First-principles data

CrFe3O16V4 (P2/m, no. 10), double counting: following, bands: pbesol, kelvin: 600, wavelength: 633 / PBEsol+DMFT at 600 K with no U on the anions / reflectance at a wavelength of 633 nm from dynamical mean-field theory: 20 % / DMFT-calculated linear absorption coefficient for 633 nm light: 3.1 per μm / photon energy at which an insulator's DMFT absorption coefficient reaches 5 μm⁻¹: 2.4 eV / DMFT-calculated solar absorptivity of the insulator at a film thickness of 200 nm: 33 %